Computed values

At the r2SCAN level, vacancy-mediated cobalt diffusion in hafnium (Hf) (P63/mmc) (on the Hf sublattice, in a pair with one Hf vacancy) (remark: not checked against measurements; a lower path may be missing; may be too low, as another hop didn't converge) shows a migration energy in the (001) plane of 0.88 eV and a peak energy of the highest impurity–vacancy exchange step, measured from the most strongly bound impurity–vacancy pair of 0.88 eV.